Compound & Case & Theory & Remark & Result \\
\hline
H-elimination step cyclo[C(CHCH3)CHCHCHCH]* → cyclo[C(CHCH2)CHCHCHCH]* + H* on an Mo(110) slab & - & optB88-vdW//rev-vdW-DF2 & not checked against measurements & energy change of the surface reaction, each species adsorbed on its own -0.74 eV \\
bare (111) face of platinum & reaction MoCp2H2 → MoH(C5H5)2* + H* (MoCp2H2 = bis(cyclopentadienyl)dihydridomolybdenum), supercell area of 1.07 nm² & RPBE//r2SCAN+rVV10 & not checked against measurements; its electronic state is in doubt & E(adsorbed products) − E(separated reactants) -0.13 eV \\
the reaction Ni(CH2CHCH2)(CH2CHCH)* → Ni(CH2CHCH2)* + CH2CHCH* on Ni-terminated δ-Ni2Si(100) (axes b < a < c) & - & r2SCAN+rVV10//rev-vdW-DF2 & this method puts whole depositions too far uphill & energy change of the surface reaction, each species adsorbed on its own -0.09 eV \\
amorphous SiO2 with 4.1 OH per nm² & reaction O-H* + HfCp(NMe2)3 → O-Hf(C5H5)(NMe2)2* + HNMe2 (HfCp(NMe2)3 = (cyclopentadienyl)tris(dimethylamido)hafnium) at a full inhibitor layer of 1,2,4-triazole (bound by triazole + OH* → C2H2N3* + H2O; 3.4 per nm²), 1.45 nm² cell & rev-vdW-DF2//r2SCAN+rVV10 & not checked against measurements; a spectator ligand has slipped on or left its metal; one patch of a glass that a learned potential made; the slab has a lower form & E(adsorbed products) − E(separated reactants) 0.35 eV \\
reaction Ru(acac)2(CO)* → Ru(acac)(CO)* + acac* on Ru(10-11) & acac: acetylacetonate & rev-vdW-DF2 & this method puts whole depositions too far uphill & energy change of the surface reaction, each species adsorbed on its own -0.79 eV \\
hydroxylated HfO2 (monoclinic) (-111), 2.3 terminal + 2.3 bridging OH/nm^2 & reaction O-H* + MoOCl4 → O-MoOCl3* + HCl (first ligand exchange), surface supercell of 1.31 nm² & ωB97M-V//r2SCAN+rVV10 & not checked against measurements & overall reaction energy, from separated reactants to separated products -1.92 eV; energy change from the separated reactants to the separated products, at the energetically preferred site found -2.09 eV; energy of reaction from isolated reactants to adsorbed products, before any product desorbs -2.34 eV; desorption energy of the volatile product 0.43 eV \\
bond-breaking step NH3* → NH2* + H* on chlorine-precovered rhodium (111), 4.0 Cl nm⁻² & A = 1.01 nm² & RPBE//rev-vdW-DF2 & not checked against measurements & energy change of the surface reaction, each species adsorbed on its own 0.60 eV \\
reaction Ru(chd)(CO)2* → Ru(CO)2* + chd* on Ru/Si-terminated CsCl-type RuSi(110) & chd: 1,3-cyclohexadiene & r2SCAN+rVV10//rev-vdW-DF2 & this method puts whole depositions too far uphill & energy change of the surface reaction, each species adsorbed on its own 0.10 eV \\
otherwise H-terminated Si(001)-(2×1) & reaction SiH2Cl2(g) → SiH2Cl* + Cl* (dissociative adsorption; SiH2Cl goes to the Si atom and Cl to the Sb atom) at the two atoms of one dimer (bare Si and bare Sb), surface supercell of 2.36 nm² & RPBE//r2SCAN+rVV10 & not checked against measurements; other bonds change too; the surface rearranged as it relaxed & ΔE_rxn from the separated reactants to the product 0.60 eV \\
reaction Hf(N(CH3)2)(NH3)* → Hf(N(CH3)2)* + NH3* on Hf/N-terminated HfN(100) & - & optB88-vdW//rev-vdW-DF2 & this method puts whole depositions too far uphill; the program warned about an electronic state & energy change of the surface reaction, each species adsorbed on its own 0.07 eV \\
GeSe2 in the amorphous state & reaction Se-Se + HF → Se-F + H-Se of one molecule with one Se-Se bond, mean value for 2 representative bonds & r2SCAN on r2SCAN+rVV10 geometries & the same calculation in r2SCAN+rVV10 missed its lab check on reaction energies; a learned potential made the glass; many such bonds gave no path; at some sites the attacked bond doesn't fully break & reaction energy ΔE referenced to the isolated molecule and the bare glass, negative if favorable 1.53 eV \\
reaction SiH2OCH3* → SiHOCH3* + H* on Si-terminated ZrSi2(021) (axes c < a < b) & - & RPBE//rev-vdW-DF2 & not checked against measurements & energy change of the surface reaction, each species adsorbed on its own 0.00 eV \\
the reaction Al(acac)I* → Al(acac)* + I* on Al/Ir-terminated IrAl(110) & acac: acetylacetonate & r2SCAN+rVV10//rev-vdW-DF2 & this method puts whole depositions too far uphill & energy change of the surface reaction, each species adsorbed on its own -0.33 eV \\
H-passivated AlN(0001), except at the reaction site & reaction GaCH3(g) + NH2* → NH(GaH(CH3))* (insertion in a surface bond) at a surface Al atom, θ(H) = 3/4, H adsorbed on a neighbouring Al atom, in-plane cell area 1.00 nm² & rev-vdW-DF2//r2SCAN+rVV10 & not checked against measurements; the surface rearranged as it relaxed & ΔE_rxn from the separated reactants to the product -1.83 eV \\
low-k organosilicate glass (SiCOH) with a 1:3 CH3:Si ratio (Si30C10O55H30 supercell) & reaction Si-CH3 + NH3 → Si-NH2 + CH4 of one molecule with one Si-CH3 bond, scission of a representative 1.83 Å bond, with 3 O and 1 C around the attacked silicon and 3 H and 1 Si around the leaving carbon, whose other bonds lie 110°, 111° and 111° from it & r2SCAN+rVV10 & this method missed its lab check on reaction energies; the glass is a bond-switching model & net reaction energy (zero at infinitely separated molecule and glass, byproduct evolved as free gas, exothermic negative) -0.66 eV \\
SiHCl2* dissociation into SiHCl* and Cl* on the Si-terminated C49-TiSi2(021) surface (a < c < b) & - & r2SCAN+rVV10//rev-vdW-DF2 & not checked against measurements & energy change of the surface reaction, each species adsorbed on its own -0.54 eV \\
NH2/NH-terminated amorphous Si3N4 (4.3 NH2/nm², 4.3 NH/nm²) & reaction [C2H3O2]* + MoCl5 → Cl* + [C2H3O2]MoCl4 at a full inhibitor layer of acetic acid (bound by AcOH + NH2* → C2H3O2* + NH3; 4.3 per nm²), supercell area of 1.16 nm² & rev-vdW-DF2//r2SCAN+rVV10 & not checked against measurements; its edge-sharing tetrahedra may be unusually reactive; one patch of a glass that a learned potential made; the slab has a lower form & E(adsorbed products) − E(separated reactants) -0.29 eV; energy of the separated products relative to the separated reactants -0.04 eV \\
dissociation step *Co(CO)2(NO) → *Co(CO)(NO) + *CO on the (100) facet of CoSi terminated by both Co and Si & - & optB88-vdW//rev-vdW-DF2 & this method puts whole depositions too far uphill & energy change of the surface reaction, each species adsorbed on its own -0.52 eV \\
amorphous Ta2O5 surface with an OH density of 4.7 nm⁻² & reaction [C6H5N]H* + Ru(EtCp)2 → [C6H5N]Ru(EtCp)* + EtCpH (Ru(EtCp)2 = bis(ethylcyclopentadienyl)ruthenium) at a full inhibitor layer of aniline (bound by aniline + OH* → C6H6N* + H2O; 3.9 per nm²), supercell area of 1.27 nm² & r2SCAN+rVV10 & not checked against measurements; one patch of a glass that a learned potential made; the separated products may be too high; the slab has a lower form & energy of the separated products relative to the separated reactants 2.21 eV \\
reaction SiH3OC(CH3)(CHC(CH3)(O))* → SiH2OC(CH3)(CHC(CH3)(O))* + H* on Sc/Si-terminated ScSi(010) (axes c < a < b) & - & r2SCAN+rVV10//rev-vdW-DF2 & not checked against measurements; the program warned about an electronic state; a lower, chelated state may have been missed & energy change of the surface reaction, each species adsorbed on its own -0.13 eV \\
fluorinated α-Al2O3(0001) with 15.3 F/nm² & ligand transfer F* + SiCl2(CH3)2 → Cl* + SiFCl(CH3)2, which hands Cl to a top Al atom (originally bonded to 3 O and 3 F), cell area 1.37 nm² & HSE06-D3(BJ)//r2SCAN+rVV10 & not checked against measurements; a surface atom is also pulled from its site & energy of reaction from the isolated reactants to the adsorbed products, without desorption 1.44 eV \\
Mo(NH2)Br3* decomposition to Mo(NH)Br3* + H* over Mo/N-terminated β-Mo2N(001) & - & r2SCAN+rVV10//rev-vdW-DF2 & this method puts whole depositions too far uphill; may include the slab's own magnetism; the program warned about an electronic state & energy change of the surface reaction, each species adsorbed on its own 0.36 eV \\
elementary step Si2H6* → 2SiH3* on silicon-terminated PtSi(011) (indexed with b < a < c) & - & optB88-vdW//rev-vdW-DF2 & not checked against measurements & energy change of the surface reaction, each species adsorbed on its own -1.50 eV \\
bare NiSi(010) surface, indexed in Pnma with b as the shortest axis & reaction Ru(tmm)(CO)3 → Ru(tmm)(CO)2* + CO* (Ru(tmm)(CO)3 = tricarbonyl(trimethylenemethane)ruthenium) at a full inhibitor layer of aniline (bound by aniline → C6H6N* + H*; 2.7 per nm²), less one molecule per cell,, supercell area of 1.13 nm² & rev-vdW-DF2//r2SCAN+rVV10 & not checked against measurements; other bonds change too; the slab has a lower form & E(adsorbed products) − E(separated reactants) -1.13 eV \\
amorphous WO3 with 4.1 OH/nm² (model of the native oxide on W) & reaction O-H* + HfCpCl3 → O-HfCl3* + CpH (HfCpCl3 = trichloro(cyclopentadienyl)hafnium), supercell area of 1.46 nm² & rev-vdW-DF2//r2SCAN+rVV10 & not checked against measurements; one patch of a glass that a learned potential made & E(adsorbed products) − E(separated reactants) -0.98 eV; energy of the separated products relative to the separated reactants -0.59 eV; ΔE_des (gaseous product) 0.39 eV \\
surface decomposition of SiFI* to SiF* + I* on the Si termination of CoSi2(111) & - & RPBE//rev-vdW-DF2 & not checked against measurements & energy change of the surface reaction, each species adsorbed on its own -0.40 eV \\
the reaction H2* → 2 H* on Ir(111) precovered with 1.2 (MeCp) per nm² & 1.61 nm² cell & optB88-vdW//rev-vdW-DF2 & not checked against measurements & energy change of the surface reaction, each species adsorbed on its own -0.68 eV \\
reaction of adsorbed H2O with adsorbed O to form 2 adsorbed OH on silicon-terminated Mo3Si(110) & - & optB88-vdW//rev-vdW-DF2 & not checked against measurements & energy change of the surface reaction, each species adsorbed on its own -0.35 eV \\
pristine (100) surface of TiN & reaction MoF6 → MoF6* (between the inhibitors) at a full inhibitor layer of ethanol (bound by EtOH → C2H5O* + ½ H2; 6.7 per nm²), supercell area of 1.78 nm² & optB88-vdW//r2SCAN+rVV10 & not checked against measurements & E(adsorbed products) − E(separated reactants) -1.82 eV \\
amorphous SiC:H with a hydrogen content of 42 at.% (simulation cell Si40C44H60) & reaction Si-H + HF → Si-F + H2 of one molecule with one Si-H bond, one 1.49 Å bond chosen for a low-energy saddle point, first shell of the attacked Si: H at 1.49 Å and C at 1.85, 1.93 and 1.97 Å, first shell of the leaving H: 1 Si & rev-vdW-DF2 on r2SCAN+rVV10 geometries & the same calculation in r2SCAN+rVV10 missed its lab check on reaction energies; the glass is a bond-switching model & net reaction energy (zero at infinitely separated molecule and glass, byproduct evolved as free gas, exothermic negative) -1.32 eV \\
H-terminated Ge(001)-(2×1) under −1.5% biaxial strain & reaction H* + H* → H2(g) (recombinative desorption; both atoms leave one Ge atom) with both atoms from the first of two neighbouring top atoms that aren't dimerised (GeH-H and GeH-H), surface supercell of 2.48 nm² & ωB97M-V//r2SCAN+rVV10 with a CCSD(T) cluster correction & not checked against measurements & reaction energy ΔEr to the isolated products 1.12 eV; reaction energy, final state = products on the surface before desorption 1.24 eV \\
the reaction Al(C2H5)(CH3)* → Al(CH3)* + C2H5* on Al-terminated Al3Ta(110) & - & r2SCAN+rVV10//rev-vdW-DF2 & this method puts whole depositions too far uphill & energy change of the surface reaction, each species adsorbed on its own 0.30 eV \\